Calculated properties

compound & symmetry & case & functional & remark & result \\
\hline
h-BN & - & phosphorus at the boron position & DD-RSH-CAM & this charge state isn't settled & nearest-neighbour P–N distance, charge state -1 1.69 Å; phosphorus displacement from the lattice site in the -1 charge state 0.70 Å \\
ordered Sc₀.₁₂₅Al₀.₈₇₅N & Cm & phosphorus at the aluminum position, alloy with ordered site occupancy, 2a crystallographic site with 4 adjacent nitrogen atoms, 1.91 Å away on average & DFT-HSE06 & - & nearest-neighbour P–N distance, charge state +2 1.67 Å; phosphorus displacement from the lattice site in the +2 charge state 0.02 Å; nearest-neighbour P–N distance, charge state 0 1.72 Å; phosphorus displacement from the lattice site in the 0 charge state 0.16 Å; nearest-neighbour P–N distance, charge state -1 1.70 Å; phosphorus displacement from the lattice site in the -1 charge state 0.59 Å \\
Al₇BN₈ & Cm & phosphorus interstitial, atomically ordered alloy & DFT-r2SCAN & - & nearest-neighbour P–N distance, charge state +3 1.67 Å; nearest-neighbour P–N distance, charge state +1 1.77 Å; nearest-neighbour P–B distance, charge state 0 1.80 Å; nearest-neighbour P–B distance, charge state -1 1.82 Å; nearest-neighbour P–B distance, charge state -3 1.95 Å \\
InAl7N8 & Cm & P on N's site, an ordered alloy, on the 2a site with 4 Al neighbours at a mean 1.94 Å & DFT-r2SCAN & this charge state isn't settled & nearest-neighbour P–N distance, charge state +6 1.69 Å; phosphorus displacement from the lattice site in the +6 charge state 1.57 Å; nearest-neighbour P–N distance, charge state +3 1.74 Å; phosphorus displacement from the lattice site in the +3 charge state 0.48 Å; nearest-neighbour P–N distance, charge state +2 1.85 Å; phosphorus displacement from the lattice site in the +2 charge state 0.37 Å \\